First-principles data

Cu4Nb (space group I-4, #82); DFT (r2SCAN); enthalpy of formation: 0.09 eV per atom
Sn3AlInN4 (space group Pc, #7); r2SCAN+rVV10; enthalpy of formation: -0.33 eV per atom
BiSnY2 (space group R-3m, #166); DFT (r2SCAN); enthalpy of formation: -0.88 eV per atom
rock-salt ZnO (space group Fm-3m, #225); DFT (r2SCAN); enthalpy of formation: -1.53 eV per atom; vs observed: ZnO (P63mc): formation enthalpy = -83.17 kcal/mol (powder, 298 K, inactive, BET 0.5 m2/g)
Ta7B2 (space group Pmc21, #26); DFT (r2SCAN); enthalpy of formation: -0.38 eV per atom
Pd2Lu (space group Fd-3m, #227); DFT (r2SCAN); enthalpy of formation: -0.81 eV per atom
AlAu (space group Pnma, #62); DFT (r2SCAN); enthalpy of formation: -0.40 eV per atom; vs observed: AlAu (phase not stated): formation enthalpy = -18.5 kcal/mol (298 K)
MoNbZrN5 (space group Pnma, #62); DFT (r2SCAN); enthalpy of formation: -1.00 eV per atom
Pd7Hf2Ta2Se12 (space group C2/m), no spin; r2SCAN+rVV10; enthalpy of formation: -0.69 eV per atom
TiCrAs (space group P-62m); DFT (r2SCAN); enthalpy of formation: -0.62 eV per atom
WBa2PN5 (space group R3m, #160); DFT (r2SCAN); enthalpy of formation: -0.85 eV per atom
Fe4LaSi2 (space group P42/mnm, #136); DFT (r2SCAN); enthalpy of formation: -0.26 eV per atom
Mg5Si6 (space group C2/m, #12), NSP calculation; DFT (r2SCAN); enthalpy of formation: 0.07 eV per atom
Al3CdSb5 (space group Pna21, #33); r2SCAN+rVV10; enthalpy of formation: -0.14 eV per atom
NbTa2Zr6C2N7 (space group R-3m, #166); DFT (r2SCAN); enthalpy of formation: -1.56 eV per atom
Ru2Cr2O11 (space group R32, #155); r2SCAN+U+rVV10; enthalpy of formation: -1.29 eV per atom
Sb(TeO3)Cl (space group R32); DFT (r2SCAN); enthalpy of formation: -1.13 eV per atom
BiIr5 (space group P4/nmm, #129); DFT (r2SCAN); enthalpy of formation: 0.05 eV per atom
Be2Zn3O5 (space group Pmmm, #47); DFT (r2SCAN); enthalpy of formation: -1.97 eV per atom
Mg3SiPN5 (space group P21/c); r2SCAN+rVV10; enthalpy of formation: -1.25 eV per atom
InMo2Ti (space group F-43m, #216); DFT (r2SCAN); enthalpy of formation: 0.05 eV per atom
MoMgY2O6 (space group Pmmn, #59); DFT (r2SCAN); enthalpy of formation: -3.06 eV per atom
Mg2PtAu (space group Fm-3m); DFT (r2SCAN); enthalpy of formation: -0.74 eV per atom
MgV3Si2O8 (space group R-3m); r2SCAN+U; enthalpy of formation: -2.73 eV per atom
ScReMn2Fe6Ge2 (space group P3m1); rVV10; enthalpy of formation: -0.08 eV per atom
TiMnO4 (space group Pmn21, #31); DFT (r2SCAN); enthalpy of formation: -2.65 eV per atom
Au4NiS3 (space group C2/c, #15); DFT (r2SCAN); enthalpy of formation: -0.17 eV per atom
GaLaO2 (space group C2/m, #12); DFT (r2SCAN); enthalpy of formation: -2.74 eV per atom
Lu2BaSe4 (space group Pnma, #62); DFT (r2SCAN); enthalpy of formation: -2.24 eV per atom
NbFeAgLiO5 (space group Pca21, #29); DFT (r2SCAN); enthalpy of formation: -2.00 eV per atom
GaSiSb (space group P-42m, #111); r2SCAN+rVV10; enthalpy of formation: -0.07 eV per atom
SrZnSn5 (space group Pbam); DFT (r2SCAN); enthalpy of formation: -0.25 eV per atom